Computed values

crystal; space group; functional; volume per atom [Å³ per atom]
GeSi3; Cm; GFN1-xTB (tight binding); 22.5